Relaxed structures from a DFT study of a Ga vacancy near the interface of Al2O3 on Ga-terminated GaAs(001)

They can include metastable forms and reference structures, such as a clean host or a free molecule. Learned potentials proposed many of the starting structures, and made any amorphous part.

A periodic cell (Al56As48Ga55H2O95, net moment 1 μB), relaxed in HSE06:
256
Lattice="11.3358 0 0 0 11.3358 0 -0.0466 0.1965 31.2178" pbc="T T T"
O 1.729 4.071 0.243
Ga 8.653 8.688 0.158
Ga 2.552 8.806 0.23
Ga 8.147 2.731 0.261
Ga 5.783 5.478 0.328
Ga 0.121 11.238 0.326
Ga 5.247 0.455 0.491
Ga 2.844 2.881 0.983
As 9.794 4.278 1.397
As 1.228 7.138 1.481
As 7.046 7.251 1.488
As 4.081 10.035 1.711
As 9.881 10.04 1.755
As 1.319 1.316 1.936
As 6.947 1.448 1.885
As 4.356 4.412 1.969
Ga 8.431 5.725 2.927
Ga 11.195 2.947 3.008
Ga 2.658 5.809 3.026
Ga 5.59 8.585 3.007
Ga 11.27 8.512 3.081
Ga 8.439 0.035 3.211
Ga 2.764 11.319 3.315
Ga 5.684 2.94 3.363
As 4.125 7.194 4.449
As 9.832 1.551 4.54
As 1.304 4.325 4.466
As 9.809 7.103 4.473
As 6.983 9.939 4.534
As 4.187 1.463 4.644
As 7.121 4.419 4.601
As 1.298 9.907 4.62
Ga 11.231 5.719 5.921
Ga 5.513 5.755 5.889
Ga 8.423 8.544 5.942
Ga 5.643 0.053 6.016
Ga 11.225 0.08 5.967
Ga 2.707 2.906 5.952
Ga 8.455 2.927 6.025
Ga 2.739 8.502 5.982
As 4.166 4.308 7.34
As 1.347 1.462 7.397
As 7.046 1.474 7.418
As 9.85 4.357 7.424
As 1.291 7.13 7.381
As 6.924 7.149 7.363
As 4.183 9.923 7.389
As 9.79 9.998 7.377
Ga 2.746 5.72 8.736
Ga 5.587 2.883 8.787
Ga 11.257 2.895 8.814
Ga 8.412 5.786 8.846
Ga 11.223 8.598 8.794
Ga 2.812 0.068 8.854
As 5.729 8.706 8.894
Ga 8.304 11.278 8.941
As 4.177 7.183 10.129
As 9.836 1.45 10.21
As 1.367 4.327 10.18
As 7.01 4.312 10.22
As 9.672 7.362 10.244
As 1.345 9.996 10.231
As 4.38 1.331 10.254
Ga 11.239 5.844 11.53
Ga 6.095 11.066 11.547
Ga 2.832 2.848 11.555
Ga 8.428 2.856 11.64
Ga 5.639 5.813 11.603
Ga 8.105 9.016 11.582
Ga 11.285 0.11 11.667
Ga 2.81 8.624 11.665
As 9.908 4.338 12.907
As 4.16 4.358 12.921
As 1.407 1.537 13.044
As 1.348 7.141 13.017
As 6.98 7.313 13.022
As 4.338 10.04 12.999
As 7.03 1.433 13.1
As 9.862 10 13.05
Ga 8.505 5.805 14.21
Ga 2.935 0.168 14.404
Ga 5.506 2.947 14.369
Ga 11.302 3.005 14.423
Ga 2.781 5.701 14.432
Ga -0.019 8.599 14.474
Ga 8.486 11.357 14.53
Ga 5.522 8.591 14.605
As 7.011 4.459 15.54
As 9.914 1.529 15.822
As 9.846 7.065 15.815
As 1.615 9.972 15.753
As 3.993 7.179 15.912
As 4.145 1.655 15.975
As 1.372 4.325 15.953
As 7.095 9.963 16.071
Ga 8.235 2.92 16.89
Ga 0.266 0.205 16.965
Ga 5.637 5.815 17.037
Ga 5.838 0.405 17.224
Ga 0.168 5.988 17.322
Ga 8.204 8.045 17.337
Ga 2.404 2.729 17.598
Ga 2.651 8.587 17.688
O 7.012 1.794 17.88
O 6.674 7.161 17.947
O 0.905 7.691 17.904
H 5.068 4.736 18.038
O 1.328 1.239 18.184
O 11.197 10.419 18.419
O 8.703 3.712 18.464
O 4.325 8.393 18.644
O 4.81 11.236 18.687
Al 11.106 8.715 18.805
O 11.259 5.084 18.919
O 9.427 8.028 18.854
O 2.84 3.89 18.999
O 2.34 9.983 19.211
Al 7.554 2.448 19.494
Al 5.82 7.615 19.534
Al 1.14 11.293 19.547
Al 10.031 3.884 19.682
Al 4.043 9.751 19.786
Al 5.221 0.792 20.107
O 6.39 3.78 20.086
Al 4.389 4.049 20.081
Al 1.385 4.755 20.124
O 4.925 6.055 20.22
O 6.93 0.759 20.316
O 9.142 2.308 20.302
O 0.347 3.175 20.349
O 1.889 6.596 20.286
O 7.347 6.913 20.398
O 6.074 9.308 20.443
Al 8.883 7.7 20.573
O -0.019 8.598 20.582
O 4.357 2.231 20.69
Al 7.23 5.203 20.81
O 10.903 11.281 20.773
O 9.043 4.915 20.865
O 1.861 0.884 21
Al 3.473 6.694 21.04
O 8.74 9.377 21.107
O 3.842 8.444 21.162
Al 7.333 10.507 21.205
O 4.29 11.02 21.18
Al 9.739 1.125 21.348
O 3.086 4.653 21.276
Al 0.577 7.076 21.404
O 0.302 5.301 21.645
Al 10.408 9.801 21.587
Al 0.899 2.206 21.664
Al 3.395 1.182 21.815
O 9.887 7.146 22.046
O 8.568 0.249 22.229
Al 5.029 9.269 22.246
Al 9.99 5.271 22.389
O 6.753 5.207 22.527
O 10.766 1.849 22.614
O 2.162 2.738 22.817
O 6.476 10.326 22.844
O 3.55 6.555 22.912
Al 2.982 4.474 23.031
O 1.055 7.686 23.011
O 6.04 7.872 23.043
O 6.672 2.111 23.273
O 9.017 3.859 23.317
Al 5.389 6.186 23.331
O 10.75 9.685 23.323
O 3.985 0.852 23.457
Al 7.226 3.798 23.513
O 4.628 4.376 23.625
O 3.725 9.405 23.599
Al 7.66 0.345 23.758
Al 10.655 7.626 23.818
Al 2.65 7.92 23.786
Al 9.835 2.457 23.994
O 10.63 5.83 24.021
Al 7.136 8.86 24.096
O 1.486 0.681 24.274
Al 5.334 1.616 24.281
Al 3.078 10.894 24.449
Al 0.377 10.661 24.474
Al 1.53 2.567 24.606
O 2.023 4.435 24.552
O 8.244 10.188 24.575
O 8.767 7.81 24.69
O 8.76 1.393 24.84
O 11.152 3.084 24.952
O 1.764 9.687 25.009
O 5.299 6.284 25.084
O 6.421 0.493 25.215
O 6.813 4.212 25.161
Al 5.005 4.455 25.412
Al 10.863 4.803 25.389
O 4.673 2.645 25.52
O 2.319 7.18 25.462
Al 9.48 9.376 25.504
O 11.019 8.173 25.563
O 6.111 8.952 25.63
O 10.607 10.77 25.828
O 3.985 11.392 25.931
Al 2.236 5.458 26.006
Al 1.332 8.462 26.22
O 9.387 5.127 26.328
Al 5.85 7.33 26.348
Al 7.786 1.145 26.416
O 2.016 2.292 26.371
Al 5.641 10.52 26.371
Al 8.956 7.093 26.5
Al 3.693 1.724 26.598
O 3.744 4.868 26.64
Al 7.601 4.566 26.718
O 0.618 5.228 26.727
O 7.336 6.501 26.825
O 7.911 2.773 27.039
O 8.878 8.904 27.1
O 4.606 7.233 27.59
Al 10.526 11.075 27.557
O 6.667 11.489 27.616
O 2.075 9.013 27.746
O 9.062 0.673 27.8
Al 0.85 2.289 27.769
O 6.034 4.526 27.789
O 4.818 9.835 27.846
O 0.683 0.548 28.025
O 10.663 3.155 27.987
O 9.945 6.908 27.99
Al 10.398 5.166 28.083
O 4.335 1.672 28.215
Al 4.492 5.534 28.257
Al 9.002 2.65 28.425
Al 3.731 8.537 28.387
O 11 9.692 28.517
O 8.607 4.508 28.73
Al 9.654 8.536 28.762
Al 4.827 11.313 28.764
Al 1.414 10.345 28.916
O 1.848 2.824 29.116
O 3.02 5.364 29.11
Al 7.684 11.449 29.214
Al 6.932 4.85 29.28
O 3.013 11.28 29.281
Al 3.121 1.702 29.528
O 0.085 5.329 29.58
O 5.664 6.012 29.735
O 8.412 9.837 29.717
Al 1.702 4.561 29.788
O 8.283 1.841 29.876
O 3.485 8.469 30.061
O 5.998 11.446 30.084
H 10.757 0.953 30.417
O 9.766 7.711 30.465
O 1.167 10.14 30.703
O 6.898 4.215 30.915
O 3.914 1.946 31.057
Ga 10.838 6.242 31.133

A periodic cell (Al56As48Ga55H2O95, charge +1), relaxed in HSE06:
256
Lattice="11.3358 0 0 0 11.3358 0 -0.0466 0.1965 31.2178" pbc="T T T"
Ga 8.649 8.685 0.148
Ga 8.144 2.727 0.25
Ga 2.548 8.805 0.221
O 1.715 4.064 0.255
Ga 5.781 5.474 0.318
Ga 0.12 11.237 0.318
Ga 5.243 0.449 0.48
Ga 2.843 2.876 0.976
As 9.793 4.276 1.39
As 1.223 7.136 1.478
As 7.046 7.243 1.487
As 4.075 10.032 1.708
As 9.877 10.038 1.747
As 1.319 1.312 1.936
As 6.944 1.443 1.877
As 4.355 4.409 1.963
Ga 8.434 5.72 2.916
Ga 11.199 2.952 2.991
Ga 2.654 5.804 3.01
Ga 5.579 8.572 2.989
Ga 11.258 8.509 3.066
Ga 8.437 0.034 3.193
Ga 5.68 2.93 3.347
Ga 2.764 11.317 3.309
As 4.118 7.185 4.443
As 9.832 1.548 4.528
As 1.304 4.324 4.462
As 9.804 7.102 4.474
As 6.976 9.934 4.512
As 4.188 1.458 4.646
As 7.114 4.409 4.59
As 1.292 9.899 4.609
Ga 11.246 0.093 5.937
Ga 2.706 2.906 5.942
Ga 5.506 5.742 5.874
Ga 11.231 5.718 5.91
Ga 8.376 8.521 5.917
Ga 8.468 2.942 5.999
Ga 2.729 8.493 5.969
Ga 5.622 11.343 5.995
As 4.166 4.301 7.337
As 9.824 9.944 7.344
As 1.349 1.462 7.395
As 6.999 1.492 7.39
As 9.849 4.36 7.421
As 1.289 7.125 7.377
As 6.907 7.13 7.361
As 4.163 9.908 7.387
Ga 8.649 0.263 8.656
Ga 2.749 5.718 8.728
Ga 5.571 2.906 8.823
Ga 11.291 2.931 8.799
Ga 8.415 5.79 8.842
Ga 11.25 8.576 8.827
Ga 2.814 0.07 8.85
As 5.687 8.666 8.888
As 4.165 7.173 10.14
As 1.378 4.338 10.19
As 7.011 4.33 10.224
As 9.676 7.354 10.248
As 1.359 9.998 10.235
As 4.369 1.337 10.259
As 9.892 1.514 10.281
Ga 11.244 5.847 11.539
Ga 2.832 2.856 11.567
Ga 5.642 5.824 11.62
Ga 8.134 9.015 11.566
Ga 6.063 11.11 11.556
Ga 11.315 0.079 11.704
Ga 8.392 2.889 11.678
Ga 2.813 8.626 11.683
As 9.913 4.346 12.916
As 4.161 4.367 12.927
As 1.349 7.145 13.024
As 6.986 7.339 13.013
As 4.344 10.044 13.002
As 7.022 1.442 13.119
As 1.411 1.546 13.054
As 9.86 9.998 13.062
Ga 8.51 5.825 14.211
Ga 2.944 0.177 14.415
Ga 5.504 2.966 14.389
Ga 11.303 3.012 14.441
Ga 2.786 5.71 14.444
Ga -0.012 8.604 14.491
Ga 8.488 11.362 14.544
Ga 5.53 8.603 14.617
As 7.017 4.479 15.539
As 9.915 1.535 15.827
As 9.849 7.073 15.819
As 1.622 9.978 15.755
As 3.995 7.194 15.913
As 4.148 1.664 15.979
As 1.378 4.333 15.958
As 7.099 9.97 16.079
Ga 8.238 2.934 16.892
Ga 0.27 0.209 16.969
Ga 5.637 5.829 17.041
Ga 5.843 0.415 17.233
Ga 0.173 5.995 17.33
Ga 8.207 8.049 17.348
Ga 2.403 2.733 17.61
Ga 2.647 8.601 17.71
O 7.017 1.805 17.872
O 6.671 7.173 17.947
O 0.903 7.701 17.901
H 5.068 4.74 18.022
O 1.329 1.242 18.183
O 11.198 10.422 18.415
O 8.704 3.725 18.462
O 4.324 8.402 18.639
O 4.807 11.251 18.687
Al 11.104 8.72 18.812
O 11.262 5.088 18.918
O 9.426 8.029 18.855
O 2.847 3.896 18.995
O 2.342 9.988 19.21
Al 7.552 2.449 19.495
Al 5.817 7.62 19.541
Al 1.137 11.295 19.555
Al 10.033 3.887 19.683
Al 4.05 9.757 19.791
Al 5.216 0.801 20.114
O 6.388 3.784 20.081
Al 4.388 4.053 20.09
Al 1.384 4.761 20.133
O 4.917 6.056 20.213
O 6.928 0.766 20.309
O 9.145 2.308 20.292
O 0.349 3.179 20.345
O 1.884 6.604 20.286
O 7.344 6.913 20.397
O 6.073 9.315 20.432
Al 8.88 7.7 20.579
O -0.021 8.603 20.585
O 4.354 2.238 20.697
Al 7.232 5.202 20.811
O 10.901 11.282 20.771
O 9.044 4.916 20.865
O 1.859 0.888 20.999
Al 3.469 6.697 21.041
O 8.737 9.378 21.107
O 3.85 8.445 21.157
Al 7.331 10.51 21.203
O 4.287 11.025 21.18
Al 9.738 1.128 21.345
O 3.077 4.656 21.275
Al 0.572 7.079 21.409
O 0.301 5.303 21.647
Al 10.403 9.805 21.592
Al 0.897 2.21 21.663
Al 3.39 1.189 21.822
O 9.887 7.146 22.046
O 8.566 0.251 22.225
Al 5.027 9.269 22.253
Al 9.988 5.27 22.392
O 6.75 5.206 22.525
O 10.764 1.853 22.611
O 2.163 2.736 22.815
O 6.473 10.328 22.841
O 3.547 6.558 22.911
Al 2.977 4.474 23.03
O 1.052 7.688 23.014
O 6.04 7.872 23.041
O 6.67 2.109 23.272
O 9.015 3.859 23.317
Al 5.386 6.186 23.331
O 10.747 9.687 23.326
O 3.984 0.85 23.46
Al 7.223 3.796 23.51
O 4.624 4.377 23.62
O 3.722 9.404 23.599
Al 7.659 0.345 23.757
Al 10.653 7.625 23.823
Al 2.647 7.919 23.79
Al 9.833 2.457 23.994
O 10.629 5.829 24.024
Al 7.137 8.857 24.096
O 1.484 0.681 24.275
Al 5.332 1.614 24.281
Al 0.376 10.661 24.476
Al 3.076 10.893 24.452
Al 1.529 2.564 24.607
O 2.022 4.433 24.553
O 8.242 10.187 24.572
O 8.768 7.809 24.689
O 8.758 1.393 24.84
O 11.151 3.082 24.952
O 1.762 9.686 25.012
O 5.294 6.282 25.084
O 6.42 0.493 25.216
O 6.806 4.209 25.158
Al 4.997 4.454 25.406
Al 10.862 4.8 25.39
O 4.669 2.646 25.516
O 2.317 7.179 25.464
Al 9.479 9.376 25.503
O 11.017 8.172 25.567
O 6.111 8.949 25.629
O 10.605 10.77 25.829
O 3.985 11.391 25.933
Al 2.235 5.456 26.003
Al 1.331 8.46 26.222
O 9.386 5.123 26.331
Al 5.848 7.327 26.348
Al 7.783 1.148 26.415
O 2.016 2.291 26.373
Al 5.639 10.517 26.367
Al 8.957 7.091 26.499
Al 3.693 1.724 26.597
O 3.742 4.867 26.645
Al 7.596 4.566 26.709
O 0.618 5.225 26.729
O 7.335 6.499 26.822
O 7.913 2.776 27.042
O 8.877 8.903 27.1
O 4.604 7.227 27.593
Al 10.523 11.074 27.556
O 6.659 11.492 27.618
O 9.056 0.669 27.803
Al 0.85 2.287 27.769
O 6.041 4.525 27.795
O 2.075 9.01 27.75
O 4.82 9.83 27.845
O 0.681 0.546 28.027
O 10.666 3.153 27.989
O 9.944 6.905 27.992
Al 10.401 5.163 28.082
O 4.336 1.673 28.214
Al 4.499 5.528 28.258
Al 9.005 2.652 28.425
Al 3.733 8.536 28.387
O 10.998 9.693 28.521
O 8.621 4.505 28.748
Al 9.654 8.533 28.756
Al 4.835 11.315 28.753
Al 1.415 10.346 28.909
O 1.844 2.816 29.124
O 3.051 5.334 29.146
Al 7.685 11.447 29.207
Al 6.945 4.856 29.279
O 3.018 11.275 29.281
Al 3.122 1.698 29.523
O 0.095 5.331 29.579
O 5.685 6.028 29.735
O 8.409 9.834 29.718
Al 1.707 4.552 29.795
O 8.286 1.839 29.878
O 3.487 8.457 30.064
O 5.998 11.444 30.084
H 10.75 0.964 30.425
O 9.766 7.709 30.467
O 1.166 10.141 30.701
O 6.896 4.212 30.915
O 3.909 1.94 31.059
Ga 10.838 6.242 31.121

A periodic cell (Al56As48Ga55H2O95, net moment 1 μB), relaxed in HSE06:
256
Lattice="11.3358 0 0 0 11.3358 0 -0.0466 0.1965 31.2178" pbc="T T T"
O 1.745 4.075 0.242
Ga 8.679 8.693 0.163
Ga 2.574 8.821 0.232
Ga 8.169 2.738 0.262
Ga 5.807 5.485 0.335
Ga 0.144 11.25 0.333
Ga 5.266 0.468 0.488
Ga 2.868 2.896 0.985
As 9.82 4.285 1.396
As 1.265 7.144 1.481
As 7.072 7.26 1.494
As 4.11 10.046 1.713
As 9.91 10.045 1.761
As 1.352 1.323 1.943
As 6.966 1.457 1.886
As 4.38 4.422 1.981
Ga 8.465 5.738 2.931
Ga 11.226 2.96 3.006
Ga 2.699 5.835 3.05
Ga 5.618 8.597 3.021
Ga 11.317 8.522 3.08
Ga 8.454 0.037 3.209
Ga 2.806 11.332 3.324
Ga 5.706 2.945 3.376
As 9.853 1.557 4.52
As 1.334 4.339 4.463
As 9.856 7.114 4.464
As 4.163 7.223 4.476
As 7.006 9.951 4.547
As 7.143 4.439 4.598
As 1.353 9.913 4.624
As 4.216 1.468 4.673
Ga 11.264 0.087 5.936
Ga 11.278 5.745 5.926
Ga 5.577 5.814 5.938
Ga 8.452 8.538 5.944
Ga 2.748 2.943 5.966
Ga 8.474 2.938 6
Ga 2.825 8.559 6.052
Ga 5.646 11.35 6.074
As 4.171 4.378 7.348
As 9.843 10.015 7.339
As 1.351 1.486 7.365
As 7.06 1.511 7.393
As 9.88 4.351 7.387
As 1.352 7.135 7.377
As 6.993 7.202 7.39
As 4.261 9.911 7.52
Ga 2.787 0.06 8.832
Ga 5.591 2.938 8.757
Ga 11.268 2.904 8.817
Ga 8.416 5.766 8.812
Ga 11.276 8.606 8.76
Ga 8.411 11.363 8.848
Ga 2.827 5.816 8.854
As 6.86 9.85 9.919
As 4.311 7.385 9.967
As 4.205 1.508 10.191
As 9.843 1.484 10.208
As 1.364 4.343 10.151
As 6.99 4.349 10.21
As 9.831 7.21 10.178
As 1.346 9.998 10.234
Ga 11.291 5.779 11.547
Ga 5.548 5.889 11.524
Ga 8.343 8.675 11.517
Ga 5.7 11.341 11.498
Ga 2.752 2.926 11.578
Ga 8.389 2.873 11.631
Ga 2.837 8.529 11.593
Ga 11.274 0.1 11.662
As 9.882 4.329 12.91
As 4.147 4.394 12.913
As 1.372 1.542 13.047
As 1.336 7.144 13.019
As 6.964 7.279 12.997
As 4.252 10.038 12.986
As 9.835 9.977 13.012
As 6.972 1.442 13.06
Ga 8.47 5.784 14.222
Ga 2.893 0.157 14.414
Ga 5.481 2.96 14.362
Ga 11.268 2.998 14.435
Ga 2.769 5.717 14.435
Ga 11.293 8.599 14.462
Ga 8.421 11.324 14.477
Ga 5.532 8.628 14.561
As 6.98 4.454 15.555
As 9.861 1.499 15.785
As 9.824 7.062 15.806
As 1.571 9.972 15.757
As 1.352 4.329 15.948
As 3.996 7.214 15.881
As 4.113 1.661 15.965
As 7.072 9.967 16.065
Ga 8.211 2.903 16.886
Ga 0.221 0.203 16.966
Ga 5.613 5.838 17.034
Ga 5.808 0.412 17.216
Ga 0.151 5.991 17.319
Ga 8.194 8.041 17.335
Ga 2.376 2.731 17.598
Ga 2.637 8.593 17.68
O 6.987 1.79 17.883
O 6.658 7.174 17.948
O 0.893 7.691 17.901
H 5.022 4.77 18.033
O 1.289 1.243 18.176
O 11.168 10.42 18.422
O 8.699 3.695 18.454
O 4.305 8.398 18.645
O 4.792 11.235 18.684
Al 11.095 8.715 18.805
O 11.246 5.086 18.916
O 9.416 8.027 18.852
O 2.821 3.889 18.999
O 2.317 9.989 19.208
Al 7.541 2.445 19.494
Al 5.809 7.622 19.539
Al 1.118 11.299 19.545
Al 10.02 3.883 19.679
Al 4.016 9.753 19.788
Al 5.21 0.789 20.103
O 6.379 3.785 20.077
Al 4.378 4.047 20.079
Al 1.372 4.758 20.12
O 4.919 6.063 20.222
O 6.919 0.757 20.316
O 9.127 2.311 20.308
O 0.334 3.177 20.346
O 1.879 6.597 20.285
O 7.339 6.915 20.395
O 6.065 9.309 20.448
Al 8.876 7.7 20.573
O -0.029 8.599 20.582
O 4.35 2.231 20.685
Al 7.22 5.206 20.806
O 10.895 11.284 20.774
O 9.034 4.918 20.859
O 1.853 0.893 20.993
Al 3.464 6.694 21.04
O 8.733 9.377 21.107
O 3.829 8.446 21.162
Al 7.327 10.508 21.206
O 4.276 11.021 21.176
O 3.083 4.656 21.275
Al 9.733 1.129 21.35
Al 0.569 7.077 21.405
O 0.295 5.301 21.642
Al 10.4 9.803 21.588
Al 0.893 2.213 21.662
Al 3.386 1.187 21.814
O 9.881 7.145 22.045
O 8.563 0.248 22.228
Al 5.025 9.269 22.241
Al 9.983 5.272 22.387
O 6.751 5.209 22.525
O 10.763 1.852 22.614
O 2.159 2.741 22.814
O 6.471 10.329 22.845
O 3.545 6.556 22.912
Al 2.982 4.479 23.031
O 1.05 7.687 23.01
O 6.038 7.875 23.039
O 6.672 2.114 23.271
O 9.015 3.861 23.314
Al 5.387 6.189 23.328
O 10.748 9.689 23.322
O 3.984 0.856 23.453
Al 7.225 3.8 23.511
O 4.628 4.38 23.623
O 3.724 9.407 23.596
Al 7.66 0.349 23.758
Al 10.65 7.626 23.821
Al 2.646 7.924 23.786
Al 9.835 2.462 23.995
O 10.629 5.83 24.019
Al 7.133 8.865 24.092
O 1.487 0.684 24.272
Al 5.333 1.617 24.278
Al 3.079 10.896 24.447
Al 0.378 10.663 24.471
Al 1.532 2.569 24.605
O 2.025 4.437 24.553
O 8.243 10.191 24.573
O 8.773 7.814 24.687
O 8.762 1.396 24.839
O 11.155 3.088 24.95
O 1.764 9.688 25.005
O 5.303 6.287 25.081
O 6.422 0.498 25.213
O 6.815 4.214 25.161
Al 5.007 4.458 25.409
Al 10.868 4.807 25.389
O 4.674 2.649 25.515
O 2.321 7.183 25.462
Al 9.481 9.38 25.503
O 11.021 8.175 25.564
O 6.113 8.956 25.627
O 10.61 10.773 25.826
O 3.989 11.396 25.927
Al 2.242 5.461 26.007
Al 1.335 8.465 26.221
O 9.393 5.131 26.327
Al 5.857 7.332 26.344
Al 7.792 1.149 26.417
O 2.021 2.295 26.369
Al 5.647 10.525 26.369
Al 8.964 7.097 26.501
Al 3.698 1.726 26.596
O 3.752 4.872 26.639
Al 7.606 4.57 26.717
O 0.623 5.232 26.726
O 7.343 6.505 26.821
O 7.919 2.777 27.039
O 8.884 8.907 27.1
O 4.617 7.237 27.59
Al 10.535 11.078 27.556
O 6.679 11.491 27.612
O 2.084 9.018 27.744
O 9.072 0.678 27.799
Al 0.858 2.293 27.77
O 6.044 4.53 27.792
O 4.825 9.842 27.843
O 0.691 0.552 28.024
O 10.672 3.159 27.987
O 9.951 6.912 27.991
Al 10.407 5.17 28.085
O 4.345 1.676 28.211
Al 4.503 5.54 28.259
Al 9.012 2.654 28.423
Al 3.741 8.543 28.384
O 11.011 9.695 28.514
O 8.617 4.512 28.73
Al 9.664 8.541 28.763
Al 4.836 11.318 28.764
Al 1.425 10.35 28.917
O 1.86 2.83 29.113
O 3.028 5.373 29.107
Al 7.697 11.453 29.213
Al 6.944 4.854 29.283
O 3.024 11.289 29.282
Al 3.134 1.712 29.528
O 0.098 5.334 29.579
O 5.675 6.014 29.741
O 8.428 9.842 29.72
Al 1.714 4.566 29.787
O 8.296 1.845 29.876
O 3.501 8.483 30.058
O 6.011 11.453 30.08
H 10.781 0.973 30.429
O 9.789 7.719 30.467
O 1.181 10.147 30.704
O 6.92 4.223 30.919
O 3.933 1.96 31.053
Ga 10.863 6.252 31.135
